Simulation summary

Crystal; Symmetry; System; Method; Fe³⁺ emission band position [eV]
Sr2MgTeO6; I4/m; ion: Fe3+, site: Mg; a hybrid's calculation of iron's light (HSE06 ΔSCF on r2SCAN+U's structure); 1.37